Simulation summary

* Al(CH<sub>3</sub>)<sub>3</sub> on Mo(321) with 3.6 preadsorbed N(CH<sub>3</sub>)<sub>2</sub> per nm², 1.11 nm² cell: rev-vdW-DF2 (remark: the layer rearranges into a higher form than its reference, and a lower one may exist; an adsorbed state may be short-lived; it may split as it lands) shortest Al–Mo bond length between adsorbate and surface 2.73 Å, shortest C–Mo bond length between adsorbate and surface 2.28 Å, shortest H–Mo bond length between adsorbate and surface 2.12 Å, largest Al-C bond length inside the adsorbate 2.24 Å